Calculated properties

DFT-HSE06 gives a (110) film of YZr2Ga (about 8 Å thick (on the ordered crystal's own axes), with Ta for the outermost Zr) a vacuum work function of 3.4 eV.
r2SCAN+D3(BJ) predicts that a Nb dopant on a Ta site in HfTaSnSe6 in #156 (1 out of 4) has a density of states N(E) averaged over approximately EF ± 0.4 eV of 0.245 states/eV per atom.
MGGAC gives Ta4Mo3Ir in #47 (remark: doubtful: the average over energy may be far from the value at the Fermi level itself, and can even change the other way) a density of states N(E) averaged over approximately EF ± 0.4 eV of 0.526 states/eV per atom.
vdW-DF-cx predicts that a neutral W vacancy (12-fold site) in a sheet of WSTe (36-atom cell) has a theoretical width of the largest electronic gap close to EF of 0.282 eV and a theoretical energy separation between the highest filled and lowest empty states of 0.282 eV.
DFT-HSE06 gives Sc2HfCu in P4/mmm a theoretical band gap Eg of 0.0 eV.
HISS gives a film, in (010) orientation, of Mn5Fe (film thickness ~11 Å) (remark: doubtful: the run may have ended in a false, metastable or unconverged electronic or spin state) a density of states N(E) averaged over approximately EF ± 0.2 eV of 0.301 states/eV per atom, a spin polarisation in the vicinity of the Fermi level of -2.10 % and a maximum atom-resolved spin moment of 4.013 Bohr magnetons.
DFT-PBEsol gives a neutral Nb vacancy in Nb2Pd9Zn in P4/mmm (24-atom cell, from the pure elements) a formation enthalpy of 3.1 eV.
DFT-PBEsol predicts that Mn2Ta2O7 in #12 (remark: not the ground state) has a theoretical width of the largest electronic gap close to EF of 1.460 eV and a theoretical energy separation between the highest filled and lowest empty states of 1.460 eV.
DFT-HSE06 predicts that the (11-20) surface of Ba2PI in R-3m (4.7 Å film) has a mean NN distance of 3.081 Å, a geometric slab thickness excluding atomic radii of 2.709 Å and a minimum interatomic distance of 2.943 Å.
DFT-HSE06 predicts that a neutral La vacancy in LaCuCdAs2 in P3m1 (45-atom cell, from the pure elements) (remark: doubtful: it includes the strain energy of another functional's geometry) has a formation enthalpy of 6.4 eV.
DFT-r2SCAN gives CoCu3Sn6(001) surface in #14 (9.1 Å slab) a density of states N(E) averaged over approximately EF ± 0.2 eV of 0.409 states/eV per atom.
DFT-PBEsol predicts that a neutral interstitial B atom in La3W2N6 in #139 (33-atom host supercell, chemical potentials taken from the elemental phases) has a formation enthalpy of 1.3 eV.
PET-MAD-S 1.6 (machine-learned potential) gives SrMg2Zn2In2 in #166 a cell volume per atom of 24 Å³ per atom.
DFT-PBEsol predicts that Zr6RuIn in R-3 has a C33 of 188.8 GPa, a C44 of 47.43 GPa, a Hill-averaged Poisson ratio of 0.298, a longitudinal acoustic velocity (polycrystalline average) of 4.732 km/s, a transverse sound velocity vt of the polycrystalline aggregate of 2.537 km/s and a Debye temperature derived from elastic moduli of 307.1 K.
DFT-PBEsol gives La2FeO4 in #139 an E_f of -2.8 eV atom⁻¹.
DFT-PBEsol predicts that rock-salt strontium monosulfide(110) surface in #225 (6.3 Å slab) has a γ_surf of 1.0 J m-2.
DFT-HSE06 predicts that an Au dopant on a Pt site (6-fold site) in PuPt5 in #216 (1 out of 20) (remark: not the ground state) has a density of states N(E) averaged over approximately EF ± 0.4 eV of 0.601 states/eV per atom, a spin polarisation in the vicinity of the Fermi level of 15.28 % and a maximum atom-resolved spin moment of 4.697 Bohr magnetons.
BLYP predicts that Ru3Ga2Al(010) surface in #65 (12.7 Å slab) has a density of states N(E) averaged over approximately EF ± 0.2 eV of 1.006 states/eV per atom.
DFT-HSE06 gives YHOS in #11 a theoretical width of the largest electronic gap close to EF of 3.691 eV and a theoretical energy separation between the highest filled and lowest empty states of 3.691 eV.
GAM gives Zn5SSe3Te in #160 a mh* (harmonic average over directions) of 0.314 m_0.
DFT-r2SCAN gives a (100) film of YNiSiN (about 7 Å thick (on the ordered crystal's own axes), with Co for the outermost Ni) a vacuum work function of 3.7 eV.
DFT-r2SCAN gives V5Cr4Ni(101) surface in #123 (11.3 Å slab) a vacuum work function of 3.7 eV.
DFT-r2SCAN predicts that Hf2SnSb3 in P-4m2 has a density of states N(E) averaged over approximately EF ± 0.4 eV of 0.330 states/eV per atom.
DFT-r2SCAN gives CaNiGa4(001) surface in #51 (20.5 Å slab) a γ_surf of 0.7 J m-2.